Calculated properties

MgPtSn in F-43m; DFT (r2SCAN); lowest plasma energy Ep over electric-field directions 7.36 eV; flat-surface absorptance averaged over the solar spectrum 24 %; plasmonic FOM (−Re ε/Im ε) at 633 nm 3.04; spectral reflectance at 633 nm 85 %; luminous transmittance in daylight (10 nm film) 61 %